First-principles data

Formula, Space group, System, Functional, Density of electronic states g(E) within roughly 0.4 eV on either side of the Fermi level [states/eV per atom]
trigonal Zr10Ga6C, P-31m, "substitutional titanium impurity at the zirconium site (site 3 of 3), 5% Ti", HSE06, 0.565